| Compound | Space group | System | Theory | Remark | Result |
|---|---|---|---|---|---|
| WNi3 | Pm-3n | - | DFT-HSE06 | - | Voigt-Reuss-Hill Poisson ratio ν_VRH 0.369; polycrystalline longitudinal elastic wave velocity vl 5.405 km/s; S-wave velocity of the polycrystalline material 2.461 km/s; Debye temperature ΘD from the average sound velocity 364.2 K |
| CaMgAl4 | F-43m, No. 216 | - | DFT-r2SCAN | - | Voigt-Reuss-Hill Poisson ratio ν_VRH 0.304; polycrystalline longitudinal elastic wave velocity vl 6.524 km/s; S-wave velocity of the polycrystalline material 3.460 km/s; Debye temperature ΘD from the average sound velocity 424.9 K |
| antifluorite Li2S | - | - | DFT-r2SCAN | - | Voigt-Reuss-Hill Poisson ratio ν_VRH 0.175; polycrystalline longitudinal elastic wave velocity vl 7.325 km/s; S-wave velocity of the polycrystalline material 4.596 km/s; Debye temperature ΘD from the average sound velocity 603.7 K |
| ZnFe3S4 | P-43m, No. 215 | - | DFT-PBEsol | not the ground state; doubtful | Voigt-Reuss-Hill Poisson ratio ν_VRH 0.368; polycrystalline longitudinal elastic wave velocity vl 4.772 km/s; S-wave velocity of the polycrystalline material 2.180 km/s; Debye temperature ΘD from the average sound velocity 297.8 K |
| BaP2HfO6 | R-3m | on the lattice of BaB2HfO6 | MACE-MPA-0+D3(BJ) (machine-learned potential) | - | Voigt-Reuss-Hill Poisson ratio ν_VRH 0.369; polycrystalline longitudinal elastic wave velocity vl 4.690 km/s; S-wave velocity of the polycrystalline material 2.134 km/s; Debye temperature ΘD from the average sound velocity 303.8 K |
| Ir7Sn | Fm-3m, No. 225 | - | DFT-r2SCAN | - | Voigt-Reuss-Hill Poisson ratio ν_VRH 0.272; polycrystalline longitudinal elastic wave velocity vl 5.263 km/s; S-wave velocity of the polycrystalline material 2.943 km/s; Debye temperature ΘD from the average sound velocity 396.8 K |
| MnCoIn | I4mm | - | DFT-PBEsol | - | Voigt-Reuss-Hill Poisson ratio ν_VRH 0.297; polycrystalline longitudinal elastic wave velocity vl 4.831 km/s; S-wave velocity of the polycrystalline material 2.595 km/s; Debye temperature ΘD from the average sound velocity 353.8 K |
| RbVN2 | Fd-3m | - | DFT-r2SCAN | - | Voigt-Reuss-Hill Poisson ratio ν_VRH 0.337; polycrystalline longitudinal elastic wave velocity vl 6.624 km/s; S-wave velocity of the polycrystalline material 3.289 km/s; Debye temperature ΘD from the average sound velocity 422.7 K |
| CoMn | P4/mmm, No. 123 | - | DFT-HSE06 | doubtful | Voigt-Reuss-Hill Poisson ratio ν_VRH 0.215; polycrystalline longitudinal elastic wave velocity vl 5.102 km/s; S-wave velocity of the polycrystalline material 3.075 km/s; Debye temperature ΘD from the average sound velocity 419.1 K |
| C15 LaNi2 | Fd-3m | - | optPBE-vdW | - | Voigt-Reuss-Hill Poisson ratio ν_VRH 0.374; polycrystalline longitudinal elastic wave velocity vl 4.013 km/s; S-wave velocity of the polycrystalline material 1.803 km/s; Debye temperature ΘD from the average sound velocity 235.6 K |
| Sc3InO | Pm-3m | - | DFT-r2SCAN | - | Voigt-Reuss-Hill Poisson ratio ν_VRH 0.241; polycrystalline longitudinal elastic wave velocity vl 6.204 km/s; S-wave velocity of the polycrystalline material 3.624 km/s; Debye temperature ΘD from the average sound velocity 460.4 K |
| RhCoHgAl | F-43m, No. 216 | - | DFT-r2SCAN | doubtful | Voigt-Reuss-Hill Poisson ratio ν_VRH 0.411; polycrystalline longitudinal elastic wave velocity vl 4.164 km/s; S-wave velocity of the polycrystalline material 1.617 km/s; Debye temperature ΘD from the average sound velocity 222.0 K |
| MnZrF6 | R-3 | - | DFT-PBEsol | doubtful | Voigt-Reuss-Hill Poisson ratio ν_VRH -0.018 |
| VNiSi | P-62m | - | DFT-r2SCAN | not the ground state | Voigt-Reuss-Hill Poisson ratio ν_VRH 0.241; polycrystalline longitudinal elastic wave velocity vl 7.543 km/s; S-wave velocity of the polycrystalline material 4.408 km/s; Debye temperature ΘD from the average sound velocity 632.7 K |
| Y4Ir7Pb6 | Im-3m | - | DFT-r2SCAN | - | Voigt-Reuss-Hill Poisson ratio ν_VRH 0.277; polycrystalline longitudinal elastic wave velocity vl 4.112 km/s; S-wave velocity of the polycrystalline material 2.285 km/s; Debye temperature ΘD from the average sound velocity 276.7 K |
| BaWSe3 | Pm-3m, No. 221 | - | DFT-r2SCAN | - | Voigt-Reuss-Hill Poisson ratio ν_VRH 0.348; polycrystalline longitudinal elastic wave velocity vl 4.079 km/s; S-wave velocity of the polycrystalline material 1.967 km/s; Debye temperature ΘD from the average sound velocity 223.8 K |